Calculations on hexagonal Ti5Si3 with rVV10 yield a net magnetic moment μ of 0.0 μB/atom.
With r²SCAN+D3, we obtain for intermetallic MnSn2 (space group I4/mcm) (remark: in its own antiferromagnetic order) a net magnetic moment μ of 0.0 μB/atom.